DFT results

formula & case & theory & remark & min. F-Rh interatomic distance, d$_{min}$ [Å] & Bader-analysis charge state of the fluorine solute (negative = electrons gained) [e] & expansion normal to the boundary relative to the clean boundary [Å] \\
\hline
F at the Σ5 (001) twist grain boundary in fcc Rh & substituting for Rh, 2.77 solute atoms per nm² & r2SCAN & the solute changed the boundary's structure & 2.07 & -0.68 & -0.05 \\